{"compound": "a-HfO₂ on a-Al₂O₃", "system": "O atom (bonded to 1 Al at 1.83 Å and 2 Hf at 2.09 to 2.13 Å; 2.8 Å from the defect's centre; 1.7 Å into the amorphous HfO2 from the interface) at an O vacancy (charge 0; 3.1 Å into the amorphous HfO2 from the interface) in a stack", "method": "HSE06 ΔSCF", "remark": "atoms' shifts narrowly missed their lab check; one small model of the interface", "EB(O 1s, with defect) − EB(O 1s, same atom without defect) [eV]": 0.08}
{"compound": "SiO₂/Si₀.₇₅Ge₀.₂₅(110) strained to Si", "system": "O atom (bonded to 2 Si at 1.60 to 1.61 Å with an angle of 166°; 2.5 Å from the defect's centre; 0.4 Å into the amorphous SiO2 from the interface) at interstitial O (charge 0; 0.3 Å into the Si0.75Ge0.25 from the interface) in a stack", "method": "HSE06 ΔSCF", "remark": "atoms' shifts narrowly missed their lab check; one small model of the interface", "EB(O 1s, with defect) − EB(O 1s, same atom without defect) [eV]": 0.16}
{"compound": "adsorbate-free Ru (0001) facet", "system": "O atom (bonded to H and C) of intact adsorbed acetic acid, areal coverage of 0.99 per square nanometer", "method": "PBEsol ΔSCF on r²SCAN+rVV10 geometries", "remark": "not checked against measurements", "XPS chemical shift of O 1s vs. O bonded to H and C in the free AcOH molecule, corrected by adding the adsorbate-free surface's work function [eV]": -1.90}
{"compound": "amorphous InGaZnO4 of low density (5.24 g/cm³)", "system": "O atom (neighbours Ga at 1.87 Å (which has 4 O), Ga at 1.91 Å (5 O), In at 2.14 Å (4 O); 3.65 Å from the defect) at an O vacancy (charge 0; the missing O was bonded to 2 In and 2 Zn; nearest metals In at 2.1 Å, In at 2.1 Å, Zn at 2.5 Å, Zn at 2.6 Å and Ga at 3.7 Å)", "method": "r²SCAN ΔSCF", "remark": "not checked against measurements; a learned potential made the glass; includes a lasting rearrangement of the glass", "ΔBE(O 1s) relative to the O mean in the defect-free film [eV]": -0.52}
{"compound": "amorphous indium zinc oxide with an atomic In:Zn ratio of 1:1", "system": "O atom (of a hydroxyl; neighbours In at 2.15 Å (which has 6 O), In at 2.24 Å (5 O), In at 2.36 Å (6 O); H at 1.065 Å; 1.06 Å from the defect) at interstitial H (charge +1; as a hydroxyl; nearest metals In at 2.6 Å, In at 2.6 Å, In at 2.7 Å, In at 2.8 Å and In at 2.8 Å)", "method": "LAK ΔSCF on r²SCAN geometries", "remark": "a learned potential made the glass; includes a lasting rearrangement of the glass; without the cell's charged background, about 0.2 eV higher per unit of positive charge", "ΔBE(O 1s) relative to the O mean in the defect-free film [eV]": 1.21}
{"compound": "α-quartz silicon dioxide", "system": "complex formed by S substituting for O and Mg substituting for Si, charge +2, atom: O with 1 S at 1.60 Å and 1 Si at 1.72 Å, 1.5 Å from the defect", "method": "r²SCAN ΔSCF", "remark": "such values missed their lab check", "O 1s core-level shift (CLS) referenced to the ideal bulk crystal [eV]": 2.75, "initial-state component of the oxygen 1s XPS chemical shift, referenced to the defect-free host [eV]": 3.50, "final-state contribution to the O 1s core-level shift relative to the perfect crystal [eV]": -0.75}
{"compound": "hexagonal lanthanum(III) oxide", "system": "Sn substituting for La, charge +1, on the O site with 4 La at 2.37 to 2.45 Å, atom: O with 4 La at 2.30 to 2.56 Å and 3 O at 2.84 to 2.87 Å, part of the defect", "method": "HSE06 ΔSCF on r²SCAN geometries", "remark": "such values missed their lab check", "O 1s core-level shift with respect to the site-averaged pristine bulk value [eV]": -0.01}
{"compound": "F-terminated m-HfO₂(1̄11) (18.3 F nm⁻²)", "system": "O atom (bonded to H and C, and to Hf of the surface; donating an H bond to F) of intact adsorbed MeOH, areal coverage of 0.76 per square nanometer", "method": "PBEsol ΔSCF on r²SCAN+rVV10 geometries", "remark": "not checked against measurements; the surface is metastable, as it has a lower form; a bond of the surface opens", "shift in oxygen 1s binding energy from that of oxygen bonded to hydrogen and carbon in methanol vapour [eV]": 0.85}
{"compound": "TiN(001)/a-SiO₂/TiN(001) stack with 1.7 extra O atoms per nm²", "system": "added O atom (bonded to 1 Si at 1.71 Å and 1 Ti at 1.78 Å with an angle of 110°; 2.0 Å into the amorphous SiO2 from the electrode's outer plane) at interstitial O (2.0 Å into the amorphous SiO2 from the electrode's outer plane) in a stack", "method": "PBEsol ΔSCF on r²SCAN geometries", "remark": "atoms' shifts narrowly missed their lab check; one small model of the interface; the shift's zero is unsure by a few tenths of an eV", "O 1s core-level shift relative to the mean binding energy 3 to 5.5 Å from the metal in defect-free amorphous SiO₂ [eV]": -2.64, "initial-state part of the O 1s XPS chemical shift, measured from the mean line position 3–5.5 Å away from the metal in amorphous SiO₂ with the defect absent [eV]": -0.89, "O 1s final-state shift relative to the mean line of defect-free amorphous SiO₂ between 3 and 5.5 Å from the metal [eV]": -1.75}
{"compound": "amorphous indium gallium oxide with an atomic In:Ga ratio of 2:1", "system": "O atom (of those within 4 Å) whose 1s level changes most at an O vacancy (charge 0)", "method": "r²SCAN ΔSCF", "remark": "not checked against measurements; a learned potential made the glass; some sites may ionize in a larger cell; some sites include a lasting rearrangement of the glass", "mean O 1s core-level binding-energy shift over 6 sites (relative to the O mean in the defect-free film) [eV]": 0.07, "O 1s core-level shift (CLS) from the mean O 1s BE of the defect-free film, minimum across 6 sites [eV]": -0.62, "O 1s core-level binding energy shift relative to the O average in the defect-free film (maximum over 6 sites) [eV]": 0.87, "1σ width of the O 1s core-level shift (CLS) distribution for 6 sites [eV]": 0.56}
{"compound": "a-Al₂O₃ on a-SiO₂", "system": "O atom (bonded to 2 Si at 1.77 to 1.79 Å and 1 Al at 1.91 Å; 4.6 Å from the defect's centre; 0.4 Å into the amorphous Al2O3 from the interface) at an O vacancy (charge +2; 0.6 Å into the amorphous Al2O3 from the interface) in a stack", "method": "PBEsol ΔSCF on HSE06 geometries", "remark": "atoms' shifts narrowly missed their lab check; one small model of the interface", "O 1s XPS peak shift toward higher binding energy from the average position inside the amorphous Al₂O₃ before the defect is introduced [eV]": 2.83, "O 1s initial-state shift with respect to the average binding energy in the interior of the amorphous Al₂O₃ without the defect [eV]": 2.89, "core-hole relaxation contribution to the O 1s chemical shift vs. the defect-free a-Al₂O₃ interior average [eV]": -0.06}
{"compound": "amorphous Ga₂O₃ (a-Ga₂O₃)", "system": "O atom (of a hydroxyl; neighbours Ga at 1.85 Å (which has 4 O), Ga at 1.94 Å (5 O); H at 0.969 Å; 0.97 Å from the defect) at interstitial H (charge -1; as a hydroxyl; nearest metals Ga at 2.4 Å, Ga at 2.4 Å, Ga at 2.8 Å, Ga at 3.0 Å and Ga at 3.3 Å)", "method": "r²SCAN ΔSCF", "remark": "a learned potential made the glass; metals trap two of the electrons, and in HSE06 such forms are almost never as stable as charge +1; includes a lasting rearrangement of the glass; without the cell's charged background, about 0.2 eV higher per unit of positive charge", "ΔBE(O 1s) relative to the O mean in the defect-free film [eV]": 1.39}
{"compound": "amorphous indium gallium oxide with an atomic In:Ga ratio of 1:1", "system": "O atom (neighbours Ga at 1.84 Å (which has 4 O), Ga at 1.89 Å (4 O), In at 2.23 Å (5 O); 2.31 Å from the defect) at interstitial H (charge -1; as H on metal; nearest metals Ga at 1.6 Å, In at 1.8 Å, Ga at 3.3 Å, In at 3.3 Å and In at 3.5 Å)", "method": "HSE06 ΔSCF on r²SCAN geometries", "remark": "not checked against measurements; a learned potential made the glass; usually not the lowest form at this charge; includes a lasting rearrangement of the glass; without the cell's charged background, about 0.2 eV higher per unit of positive charge", "ΔBE(O 1s) relative to the O mean in the defect-free film [eV]": -0.23}
{"compound": "adsorbate-free Rh (111) facet", "system": "O atom (in C6H5CoO; bonded to C, and to Rh of the surface) of the adsorbed product of the step CoCp(CO)2 → Co(C5H5)(CO)* + CO*, areal coverage of 1.01 per square nanometer", "method": "r²SCAN ΔSCF on r²SCAN+rVV10 geometries", "remark": "not checked against measurements; the product may have lower forms", "core-level O 1s binding-energy shift (relative to O bonded to C in gaseous CoCp(CO)2, after adding the adsorbate-free surface's work function) [eV]": -3.17, "initial-state part of the O 1s shift (relative to O bonded to C in gaseous CoCp(CO)2, after adding the adsorbate-free surface's work function) [eV]": 0.07, "final-state (screening) part of the O 1s shift (relative to O bonded to C in gaseous CoCp(CO)2, after adding the adsorbate-free surface's work function) [eV]": -3.24}
{"compound": "monoclinic-phase (001) HfO₂ on top of a-SiO₂", "system": "O atom (bonded to 1 Si at 1.59 Å and 1 Hf at 2.01 Å with an angle of 142°; 1.3 Å from the defect's centre; 0.4 Å into the amorphous SiO2 from the interface) at an O vacancy (charge +2; 0.2 Å into the monoclinic HfO2 from the interface) in a stack", "method": "PBEsol ΔSCF on HSE06 geometries", "remark": "atoms' shifts narrowly missed their lab check; one small model of the interface; includes a wider rearrangement of the stack; atoms move off their sites; the defect has rebonded away from its first site; not converged with the cell's size; includes this model's interface dipole", "O 1s XPS chemical shift from the mean line inside the monoclinic HfO₂ layer of the defect-free stack [eV]": 0.81, "initial-state O 1s binding-energy shift with respect to the mean peak position inside the monoclinic HfO₂ without the defect [eV]": 0.06, "screening part of the O 1s XPS chemical shift, measured from the mean line position within the monoclinic HfO₂ with the defect absent [eV]": 0.75}
{"compound": "bixbyite indium sesquioxide", "space_group": "Ia3̄", "system": "complex formed by an O-site vacancy and Mg substituting for In, charge +1, on the In site with 6 O at 2.13 to 2.23 Å, atom: O with 1 Mg at 2.10 Å and 3 In at 2.11 to 2.27 Å, 2.1 Å from the defect", "method": "HSE06 ΔSCF on r²SCAN geometries", "remark": "such values missed their lab check", "O 1s core-level shift (CLS) referenced to the ideal bulk crystal [eV]": 0.38}
{"compound": "amorphous indium zinc oxide with an atomic In:Zn ratio of 5:1", "system": "O atom (of those within 4 Å) whose 1s level changes most at an O vacancy (charge 0)", "method": "LAK ΔSCF on r²SCAN geometries", "remark": "not checked against measurements; a learned potential made the glass; most sites may ionize in a larger cell; some sites aren't minima in HSE06; some sites include a lasting rearrangement of the glass", "mean O 1s core-level binding-energy shift over 6 sites (relative to the O mean in the defect-free film) [eV]": -0.14, "O 1s core-level shift (CLS) from the mean O 1s BE of the defect-free film, minimum across 6 sites [eV]": -0.96, "O 1s core-level binding energy shift relative to the O average in the defect-free film (maximum over 6 sites) [eV]": 0.48, "1σ width of the O 1s core-level shift (CLS) distribution for 6 sites [eV]": 0.50}
{"compound": "Si0.5Ge0.5(100)-(2×1), with one H on each dimer atom", "system": "O atom (bonded to O, and to Si of the surface; one of 2 alike) of intact adsorbed O3, coverage 0.82 per nm²", "method": "HSE06 ΔSCF on r²SCAN+rVV10 geometries", "remark": "not checked against measurements; one random arrangement of the alloy; at best metastable, as a reacted form is lower; a bond of the surface opens; less sure, as electrons probably drifted into a level that the hole pulls down", "O 1s CLS vs. O-bonded O in gas-phase O₃ [eV]": -4.64}
{"compound": "model 2 of the SiO₂/Si(001) interface", "system": "O atom (bonded to 2 Si at 1.62 to 1.63 Å with an angle of 149°; 5.1 Å into the amorphous SiO2 from the interface) in a stack", "method": "PBEsol ΔSCF on HSE06 geometries", "remark": "atoms' shifts narrowly missed their lab check; one small model of the interface", "O 1s CLS vs. mean BE inside a-SiO₂ [eV]": 0.04, "initial-state contribution to the O 1s core-level shift relative to the mean line inside the amorphous SiO₂ [eV]": 0.12, "final-state contribution to the O 1s core-level shift relative to the mean line inside the amorphous SiO₂ [eV]": -0.08}
{"compound": "Al₂O₃ on (0001)-oriented Al₀.₂₅Ga₀.₇₅N", "system": "O atom (bonded to 3 Al at 1.78 to 1.93 Å; 3.0 Å from the defect's centre; 5.3 Å into the amorphous Al2O3 from the interface at the Ga face (0001) of Al0.25Ga0.75N) at an O vacancy (charge +1; spin moment 1 μB; 4.8 Å into the amorphous Al2O3 from the interface at the Ga face (0001) of Al0.25Ga0.75N) in a stack", "method": "HSE06 ΔSCF", "remark": "atoms' shifts narrowly missed their lab check; one small model of the interface; the glass has partly ordered; the mean of any spin-split line; atoms move off their sites", "EB(O 1s, with defect) − EB(O 1s, same atom without defect) [eV]": 0.24}
{"compound": "amorphous SiO2 on amorphous InGaZnO4", "system": "O atom (bonded to 1 Ga at 1.83 Å, 1 Zn at 2.03 Å and 1 In at 2.15 Å; 2.7 Å from the defect's centre; 3.9 Å into the amorphous InGaZnO4 from the interface) at an O vacancy with added H (charge +3; 1.8 Å into the amorphous InGaZnO4 from the interface) in a stack", "method": "PBEsol ΔSCF on HSE06 geometries", "remark": "atoms' shifts narrowly missed their lab check; one small model of the interface; includes a wider rearrangement of the stack; atoms move off their sites; the passivant doesn't stay bonded at the defect", "EB(O 1s, with defect) − EB(O 1s, same atom without defect) [eV]": 0.44, "O 1s initial-state shift referenced to the same atom without the defect [eV]": 0.52, "screening part of the defect-induced O 1s core-level shift (same atom, with vs. without the defect) [eV]": -0.08}
{"compound": "m-HfO₂(010) with TiN(001) top and bottom electrodes and 7.5 additional O atoms per nm²", "system": "O atom (bonded to 3 Hf at 2.00 to 2.12 Å; 4.4 Å into the monoclinic HfO2(010) from the electrode's outer plane) in a stack", "method": "LAK ΔSCF on r²SCAN geometries", "remark": "atoms' shifts narrowly missed their lab check; one small model of the interface; the shift's zero is unsure by a few tenths of an eV", "O 1s XPS chemical shift referenced to the average binding energy of sites 3 to 5.5 Å from the metal in monoclinic HfO₂(010) [eV]": -0.28}
{"compound": "amorphous indium gallium oxide with an atomic In:Ga ratio of 1:5", "system": "O atom (neighbours Ga at 1.87 Å (which has 4 O), Ga at 1.90 Å (5 O), Ga at 1.93 Å (4 O); 2.35 Å from the defect) at interstitial H (charge -1; as H on metal; nearest metals Ga at 1.7 Å, Ga at 1.8 Å, Ga at 2.3 Å, Ga at 2.8 Å and In at 3.3 Å)", "method": "r²SCAN ΔSCF", "remark": "not checked against measurements; a learned potential made the glass; usually not the lowest form at this charge; without the cell's charged background, about 0.2 eV higher per unit of positive charge", "ΔBE(O 1s) relative to the O mean in the defect-free film [eV]": -0.13}
{"compound": "amorphous In-Ga-Zn-O (In:Ga:Zn = 2:2:1)", "system": "O atom (of a hydroxyl; neighbours Ga at 1.92 Å (which has 5 O), In at 2.29 Å (6 O), In at 2.43 Å (5 O); H at 1.004 Å; 1.0 Å from the defect) at interstitial H (charge -1; as a hydroxyl; nearest metals Ga at 2.4 Å, Zn at 2.6 Å, Zn at 2.6 Å, In at 2.8 Å and Ga at 2.9 Å)", "method": "r²SCAN ΔSCF", "remark": "a learned potential made the glass; it may ionize in a larger cell; metals trap two of the electrons, and in HSE06 such forms are almost never as stable as charge +1; without the cell's charged background, about 0.2 eV higher per unit of positive charge", "ΔBE(O 1s) relative to the O mean in the defect-free film [eV]": 1.29}
{"compound": "(2×2)-O_fcc/Ir(111) at θ_O = 0.25", "system": "O atom (bonded to H and C, and to Ir of the surface; donating an H bond to O) of intact adsorbed MeOH, areal coverage of 0.98 per square nanometer", "method": "r²SCAN ΔSCF on r²SCAN+rVV10 geometries", "remark": "not checked against measurements", "core-level O 1s binding-energy shift (relative to O bonded to H and C in gaseous MeOH, after adding the adsorbate-free surface's work function) [eV]": -0.38, "initial-state part of the O 1s shift (relative to O bonded to H and C in gaseous MeOH, after adding the adsorbate-free surface's work function) [eV]": 2.96, "final-state (screening) part of the O 1s shift (relative to O bonded to H and C in gaseous MeOH, after adding the adsorbate-free surface's work function) [eV]": -3.34}
{"compound": "amorphous In-Ga-Zn oxide (In:Ga:Zn = 1:3:6)", "system": "O atom (neighbours Zn at 1.92 Å (which has 3 O), Ga at 1.95 Å (3 O), Zn at 2.03 Å (4 O), In at 2.33 Å (6 O); 2.22 Å from the defect) at an O vacancy holding one H (charge -1; as H on metal; the missing O was bonded to 2 In, 1 Ga and 1 Zn; nearest metals In at 2.0 Å, Zn at 2.0 Å, Ga at 2.5 Å, In at 2.6 Å and Zn at 3.1 Å)", "method": "LAK ΔSCF on r²SCAN geometries", "remark": "not checked against measurements; a learned potential made the glass; the structure isn't a minimum in HSE06; metals trap two of the electrons, and in HSE06 such forms are almost never as stable as charge +1; includes a lasting rearrangement of the glass; without the cell's charged background, about 0.2 eV higher per unit of positive charge", "ΔBE(O 1s) relative to the O mean in the defect-free film [eV]": -0.37}
{"compound": "amorphous Al2O3 on amorphous InGaZnO4", "system": "O atom (bonded to 3 Al at 1.73 to 1.94 Å; 2.5 Å from the defect's centre; 5.1 Å into the amorphous Al2O3 from the interface) at an O vacancy (charge +2; 5.1 Å into the amorphous Al2O3 from the interface) in a stack", "method": "HSE06 ΔSCF", "remark": "atoms' shifts narrowly missed their lab check; one small model of the interface; includes a wider rearrangement of the stack; the band offset between the layers probably has the wrong sign", "O 1s XPS peak shift toward higher binding energy from the average position inside the amorphous InGaZnO₄ before the defect is introduced [eV]": 0.84}
{"compound": "amorphous In-Ga-Zn oxide (In:Ga:Zn = 2:1:1)", "system": "O atom (of a hydroxyl; neighbours In at 2.13 Å (which has 5 O), In at 2.13 Å (6 O), In at 2.53 Å (3 O); H at 1.005 Å; 1.0 Å from the defect) at interstitial H (charge -1; as a hydroxyl; nearest metals In at 2.6 Å, In at 2.6 Å, Ga at 2.6 Å, In at 3.0 Å and In at 3.1 Å)", "method": "HSE06 ΔSCF on r²SCAN geometries", "remark": "a learned potential made the glass; it may ionize in a larger cell; metals trap two of the electrons, and in HSE06 such forms are almost never as stable as charge +1; includes a lasting rearrangement of the glass; without the cell's charged background, about 0.2 eV higher per unit of positive charge", "ΔBE(O 1s) relative to the O mean in the defect-free film [eV]": 1.16}
{"compound": "Pt(111)/amorphous SiO₂/Pt(111) stack", "system": "O atom (bonded to 2 Si at 1.62 to 1.64 Å with an angle of 132°; 3.7 Å into the amorphous SiO2 from the electrode's outer plane) in a stack", "method": "r²SCAN ΔSCF", "remark": "atoms' shifts narrowly missed their lab check; one small model of the interface; the stack has a lower, rebuilt form; the shift's zero is unsure by a few tenths of an eV", "O 1s binding energy shift relative to the average in amorphous SiO₂ at 3 to 5.5 Å from the metal [eV]": -0.41}
{"compound": "Hf₀.₅Zr₀.₅O₂ (orthorhombic, (100) orientation) on SiO₂ (amorphous)", "system": "O atom (bonded to 1 Si at 1.65 Å, 1 Hf at 2.22 Å and 1 Zr at 2.30 Å; 3.8 Å from the defect's centre; at the interface) at an O vacancy (charge +2; 0.4 Å into the orthorhombic Hf0.5Zr0.5O2 from the interface) in a stack", "method": "PBEsol ΔSCF on HSE06 geometries", "remark": "atoms' shifts narrowly missed their lab check; one small model of the interface; the alloy is an ordered stand-in; atoms move off their sites", "EB(O 1s, with defect) − EB(O 1s, same atom without defect) [eV]": 0.98, "O 1s initial-state shift referenced to the same atom without the defect [eV]": 1.09, "screening part of the defect-induced O 1s core-level shift (same atom, with vs. without the defect) [eV]": -0.11}
{"compound": "amorphous HfO2 on amorphous In3GaZn2O8", "system": "O atom (bonded to 1 H at 0.97 Å, 2 Hf at 2.17 to 2.27 Å and 1 Zn at 2.22 Å; bonded to the added H; 1.2 Å into the amorphous HfO2 from the interface) at an O vacancy with added H (charge +1; 0.4 Å into the amorphous HfO2 from the interface) in a stack", "method": "PBEsol ΔSCF on HSE06 geometries", "remark": "atoms' shifts narrowly missed their lab check; one small model of the interface; atoms move off their sites; the passivant doesn't stay bonded at the defect", "EB(O 1s, with defect) − EB(O 1s, same atom without defect) [eV]": 1.99, "O 1s initial-state shift referenced to the same atom without the defect [eV]": 1.33, "screening part of the defect-induced O 1s core-level shift (same atom, with vs. without the defect) [eV]": 0.66}
{"compound": "amorphous gallium zinc oxide with an atomic Ga:Zn ratio of 1:2", "system": "O atom (neighbours Zn at 1.90 Å (which has 4 O), Ga at 1.97 Å (5 O), Zn at 2.02 Å (4 O), Zn at 2.24 Å (4 O)), quenched structure 2, no defects", "method": "HSE06 ΔSCF on r²SCAN geometries", "remark": "not checked against measurements; a learned potential made the glass", "ΔBE(O 1s) relative to the O mean in the defect-free film [eV]": 0.24}